Simulation summary

V2OH2F2 (space group No. 15) was studied in vdW-DF2 (remark: doubtful: it includes the strain energy of another functional's geometry), where its heat of formation equals -1.76 eV per atom.
Within HSE06+D3(BJ), ordered Al2Se1.5S1.5 (space group No. 8) is found to have a heat of formation of -1.14 eV per atom.
Within r²SCAN-L, Hf5TiNbN7 (space group R3m) (remark: doubtful: it includes the strain energy of another functional's geometry) is found to have a heat of formation of -1.76 eV per atom.
Within DFT-LDA, Ba2SiGeTe6 (space group No. 1) (remark: doubtful: it includes the strain energy of another functional's geometry) is found to have a heat of formation of -0.68 eV per atom.
PtNb2Se6 (space group No. 12) was studied in HSE06+D3(BJ) (remark: doubtful: it includes the strain energy of another functional's geometry), where its heat of formation equals -0.79 eV per atom.
VH4O2I2 (space group No. 12) was studied in AM05, where its heat of formation equals -0.92 eV per atom.
Within DFT-LDA, BaSrAu3 (space group No. 38) (remark: doubtful: it includes the strain energy of another functional's geometry) is found to have a heat of formation of -0.57 eV per atom.
Within DFT (PBEsol), SnS2 (tin disulfide) (space group No. 122) is found to have a heat of formation of -0.32 eV per atom. Measurements on SnS2 (CdI2 type, P-3m1) find a formation enthalpy of -148 kJ/mol.
FrCuAs (space group No. 12) was studied in DFT (PBEsol), where its heat of formation equals -0.20 eV per atom.
MgZn2S2Se (space group No. 44) was studied in BEEF-vdW (remark: doubtful: it includes the strain energy of another functional's geometry), where its heat of formation equals -1.01 eV per atom.
Within MS1, BaPd2Ge (space group No. 166) (remark: doubtful: it includes the strain energy of another functional's geometry) is found to have a heat of formation of -0.70 eV per atom.
ScHfIr2 (space group No. 123) was studied in r2SCAN meta-GGA, where its heat of formation equals -1.06 eV per atom.
AgIn3 (space group P-6m2) was studied in SCAN+rVV10 (remark: doubtful: it includes the strain energy of another functional's geometry), where its heat of formation equals 0.06 eV per atom.
A 2D form of Ti2TeSe6 (space group No. 12) (1 ML) was studied in DFT-LDA (remark: doubtful: it includes the strain energy of another functional's geometry), where its heat of formation equals -0.66 eV per atom.
Ta4W2Mo3 (space group No. 164) was studied in HSE06 hybrid DFT (remark: doubtful: it includes the strain energy of another functional's geometry), where its heat of formation equals -0.16 eV per atom.
Li3AgO4 (space group No. 47) was studied in SevenNet-l3i5 (machine-learned potential), where its heat of formation equals -0.91 eV per atom.
Ba2SrO3 (space group No. 70) was studied in DFT (PBEsol), where its heat of formation equals -2.65 eV per atom.
Cr5Ge3C (space group No. 193) was studied in r2SCAN meta-GGA (remark: doubtful: it includes the strain energy of another functional's geometry), where its heat of formation equals 0.08 eV per atom.
SrYCuS3 (space group No. 11) was studied in HSE06 hybrid DFT, where its heat of formation equals -1.90 eV per atom.
Within DFT (PBEsol), ScCoH3 (space group No. 63) is found to have a heat of formation of -0.56 eV per atom.
W4Sn2TeS7Se4 (space group P1) was studied in rev-vdW-DF2, where its heat of formation equals -0.45 eV per atom.
Pt2B (space group No. 58) was studied in DFT (PBEsol), where its heat of formation equals -0.25 eV per atom.
Within r²SCAN+SOC, Sr2AgGa (space group No. 38) (remark: doubtful: it includes the strain energy of another functional's geometry) is found to have a heat of formation of -0.34 eV per atom.
Within DFT (PBEsol), MgCuAgI4 (space group I-4) is found to have a heat of formation of -0.69 eV per atom.